DFT results

Rb2Cu2PuSe4 in C2/m by r²SCAN+rVV10 -> field gradient Vzz (Rb) -3.15 ×10²¹ V/m², field gradient's asymmetry (Rb) 0.04, quadrupole coupling size (Rb) 10.2 MHz, highest NQR line (Rb) 5.08 MHz, field gradient Vzz (Cu) -0.96 ×10²¹ V/m², field gradient's asymmetry (Cu) 0.70
LaRh4B4 in P42/n by r²SCAN -> field gradient Vzz (B) 1.13 ×10²¹ V/m², field gradient's asymmetry (B) 0.75, quadrupole coupling size (B) 1.11 MHz, highest NQR line (B) 0.606 MHz
Ca$_8$Pd$_2$Au intermetallic in Cm by r²SCAN -> field gradient Vzz (Pd) -7.49 ×10²¹ V/m², field gradient's asymmetry (Pd) 0.46, quadrupole coupling size (Pd) 119 MHz, highest NQR line (Pd) 34.5 MHz
scandium palladium aluminum germanide Sc$_3$PdAl$_3$Ge$_2$ in P$\bar{6}$2m by r²SCAN -> field gradient Vzz (Ge) -6.86 ×10²¹ V/m², field gradient's asymmetry (Ge) 0.00, quadrupole coupling size (Ge) 32.5 MHz, highest NQR line (Ge) 5.42 MHz
Cr2CoRh9 in P4/mmm by r²SCAN -> field gradient Vzz (Cr) -0.15 ×10²¹ V/m², field gradient's asymmetry (Cr) 0.00, quadrupole coupling size (Cr) 0.553 MHz, highest NQR line (Cr) 0.277 MHz, field gradient Vzz (Co) 3.87 ×10²¹ V/m², field gradient's asymmetry (Co) 0.00
MgCo$_6$As$_3$P in P$\bar{6}$m2 by r²SCAN -> field gradient Vzz (Mg) -0.28 ×10²¹ V/m², field gradient's asymmetry (Mg) 0.61, quadrupole coupling size (Mg) 1.36 MHz, highest NQR line (Mg) 0.383 MHz, field gradient Vzz (As) -7.60 ×10²¹ V/m², field gradient's asymmetry (As) 0.83
Ca$_2$BN$_2$Br in R$\bar{3}$m by r²SCAN -> field gradient Vzz (Ca) 4.64 ×10²¹ V/m², field gradient's asymmetry (Ca) 0.00, quadrupole coupling size (Ca) 4.58 MHz, highest NQR line (Ca) 0.981 MHz, field gradient Vzz (B) -3.63 ×10²¹ V/m², field gradient's asymmetry (B) 0.00
köttigite (Zn$_3$(AsO$_4$)$_2$·8H$_2$O) by r²SCAN+rVV10 -> field gradient Vzz (As) 3.55 ×10²¹ V/m², field gradient's asymmetry (As) 0.86, quadrupole coupling size (As) 26.7 MHz, highest NQR line (As) 14.9 MHz
Na2CuBr4 in C2/m by r²SCAN+U+rVV10 -> field gradient Vzz (Na) -0.52 ×10²¹ V/m², field gradient's asymmetry (Na) 0.20, quadrupole coupling size (Na) 1.30 MHz, highest NQR line (Na) 0.655 MHz, field gradient Vzz (Cu) -11.3 ×10²¹ V/m², field gradient's asymmetry (Cu) 0.03
In$_{12}$Sn$_6$Bi intermetallic in R$\bar{3}$m by r²SCAN -> field gradient Vzz (Sn) -4.08 ×10²¹ V/m², field gradient's asymmetry (Sn) 0.88, field gradient Vzz (Bi) 30.1 ×10²¹ V/m², field gradient's asymmetry (Bi) 0.00, quadrupole coupling size (Bi) 307 MHz, highest NQR line (Bi) 51.2 MHz
sodium technetium oxide Na$_3$TcO$_5$ in P3$_1$21 by r²SCAN -> field gradient Vzz (Tc) -16.6 ×10²¹ V/m², field gradient's asymmetry (Tc) 0.75, quadrupole coupling size (Tc) 51.7 MHz, highest NQR line (Tc) 8.22 MHz
copper silicide Cu$_4$Si in I4/m by r²SCAN -> field gradient Vzz (Cu) 1.92 ×10²¹ V/m², field gradient's asymmetry (Cu) 0.36, quadrupole coupling size (Cu) 10.2 MHz, highest NQR line (Cu) 5.22 MHz, field gradient Vzz (Si) 0.64 ×10²¹ V/m², field gradient's asymmetry (Si) 0.00
potassium lead indium oxide K$_2$PbIn$_2$O$_6$ in C2/m by r²SCAN -> field gradient Vzz (K) -3.62 ×10²¹ V/m², field gradient's asymmetry (K) 0.04, quadrupole coupling size (K) 5.27 MHz, highest NQR line (K) 2.64 MHz, field gradient Vzz (Pb) 16.3 ×10²¹ V/m², field gradient's asymmetry (Pb) 0.18
lanthanum platinum selenide La$_2$PtSe in R$\bar{3}$m by r²SCAN+rVV10 -> field gradient Vzz (La) -7.26 ×10²¹ V/m², field gradient's asymmetry (La) 0.00, quadrupole coupling size (La) 36.2 MHz, highest NQR line (La) 7.75 MHz, field gradient Vzz (Se) 0.12 ×10²¹ V/m², field gradient's asymmetry (Se) 0.00
Ca2MoO4 in Pbca by r²SCAN+U -> field gradient Vzz (Ca) 2.21 ×10²¹ V/m², field gradient's asymmetry (Ca) 0.45, quadrupole coupling size (Ca) 2.18 MHz, highest NQR line (Ca) 0.458 MHz, field gradient Vzz (Mo) 7.41 ×10²¹ V/m², field gradient's asymmetry (Mo) 0.95
Ca2LaMgN in P4/mmm by r²SCAN+rVV10 -> field gradient Vzz (N) -4.01 ×10²¹ V/m², field gradient's asymmetry (N) 0.00, quadrupole coupling size (N) 1.98 MHz, highest NQR line (N) 1.49 MHz
rubidium cadmium scandium fluoride Rb$_2$Cd$_3$ScF$_{12}$ in R$\bar{3}$m by r²SCAN -> field gradient Vzz (Sc) 0.80 ×10²¹ V/m², field gradient's asymmetry (Sc) 0.00, quadrupole coupling size (Sc) 4.27 MHz, highest NQR line (Sc) 0.916 MHz
C16H24AgKN4O12 in I4/m by r²SCAN+rVV10 -> field gradient Vzz (K) -1.61 ×10²¹ V/m², field gradient's asymmetry (K) 0.00, quadrupole coupling size (K) 2.35 MHz, highest NQR line (K) 1.17 MHz, field gradient Vzz (Ag) 10.5 ×10²¹ V/m², field gradient's asymmetry (Ag) 0.00
C14H6AgN7O3 in Cm by r²SCAN+rVV10 -> field gradient Vzz (Ag) -5.82 ×10²¹ V/m², field gradient's asymmetry (Ag) 0.46
CuBF4 in P21/c by r²SCAN -> field gradient Vzz (Cu) 3.64 ×10²¹ V/m², field gradient's asymmetry (Cu) 0.36, quadrupole coupling size (Cu) 19.4 MHz, highest NQR line (Cu) 9.89 MHz, field gradient Vzz (B) -0.50 ×10²¹ V/m², field gradient's asymmetry (B) 0.80
calcium gadolinium oxide CaGd$_2$O$_4$ in Cmcm by r²SCAN -> field gradient Vzz (Ca) 3.85 ×10²¹ V/m², field gradient's asymmetry (Ca) 0.72, quadrupole coupling size (Ca) 3.80 MHz, highest NQR line (Ca) 0.769 MHz, field gradient Vzz (Gd) -12.6 ×10²¹ V/m², field gradient's asymmetry (Gd) 0.70
Ba4SI4 in C2/m by r²SCAN+rVV10 -> field gradient Vzz (S) -0.19 ×10²¹ V/m², field gradient's asymmetry (S) 0.08, quadrupole coupling size (S) 0.324 MHz, highest NQR line (S) 0.162 MHz
ZnGa$_{12}$Al$_7$ intermetallic in R$\bar{3}$ by r²SCAN -> field gradient Vzz (Zn) -2.58 ×10²¹ V/m², field gradient's asymmetry (Zn) 0.00, quadrupole coupling size (Zn) 7.62 MHz, highest NQR line (Zn) 2.29 MHz
LaTa$_2$Co$_9$ intermetallic in R$\bar{3}$m by r²SCAN -> field gradient Vzz (La) -4.91 ×10²¹ V/m², field gradient's asymmetry (La) 0.00, quadrupole coupling size (La) 24.5 MHz, highest NQR line (La) 5.24 MHz, field gradient Vzz (Ta) 13.1 ×10²¹ V/m², field gradient's asymmetry (Ta) 0.00
magnesium copper germanide MgCuGe in I4/mmm by r²SCAN -> field gradient Vzz (Mg) -0.86 ×10²¹ V/m², field gradient's asymmetry (Mg) 0.00, quadrupole coupling size (Mg) 4.13 MHz, highest NQR line (Mg) 1.24 MHz, field gradient Vzz (Cu) -1.13 ×10²¹ V/m², field gradient's asymmetry (Cu) 0.12
K$_2$(HCO$_3$)F·H$_2$O in P2$_1$/m by r²SCAN -> field gradient Vzz (F) 4.33 ×10²¹ V/m², field gradient's asymmetry (F) 0.02
potassium copper fluoride K$_6$CuF$_{12}$ in R$\bar{3}$ by r²SCAN -> field gradient Vzz (K) -1.64 ×10²¹ V/m², field gradient's asymmetry (K) 0.83, quadrupole coupling size (K) 2.39 MHz, highest NQR line (K) 1.33 MHz, field gradient Vzz (Cu) -0.112 ×10²¹ V/m², field gradient's asymmetry (Cu) 0.00
Cs$_2$Th(PO$_4$)$_2$ in I4$_1$/amd by r²SCAN -> field gradient Vzz (Cs) 18.5 ×10²¹ V/m², field gradient's asymmetry (Cs) 0.85, quadrupole coupling size (Cs) 1.53 MHz, highest NQR line (Cs) 0.303 MHz, field gradient Vzz (Th) -3.48 ×10²¹ V/m², field gradient's asymmetry (Th) 0.00
palladium gallium selenide Pd$_8$GaSe$_2$ in P$\bar{1}$ by r²SCAN -> field gradient Vzz (Ga) 5.38 ×10²¹ V/m², field gradient's asymmetry (Ga) 0.36, quadrupole coupling size (Ga) 22.2 MHz, highest NQR line (Ga) 11.4 MHz, field gradient Vzz (Se) 4.12 ×10²¹ V/m², field gradient's asymmetry (Se) 0.83
RbSb(AsO$_4$)$_2$ in P$\bar{3}$ by r²SCAN -> field gradient Vzz (Rb) 5.74 ×10²¹ V/m², field gradient's asymmetry (Rb) 0.00, quadrupole coupling size (Rb) 18.5 MHz, highest NQR line (Rb) 9.27 MHz, field gradient Vzz (Sb) -1.40 ×10²¹ V/m², field gradient's asymmetry (Sb) 0.00
aluminum americium telluride Al$_2$AmTe$_4$ in P4/nbm by r²SCAN+rVV10 -> field gradient Vzz (Te) -23.3 ×10²¹ V/m², field gradient's asymmetry (Te) 0.50
Ni$_4$Cu$_3$In intermetallic in Pmma by r²SCAN -> field gradient Vzz (In) -2.26 ×10²¹ V/m², field gradient's asymmetry (In) 0.96, quadrupole coupling size (In) 42.2 MHz, highest NQR line (In) 6.46 MHz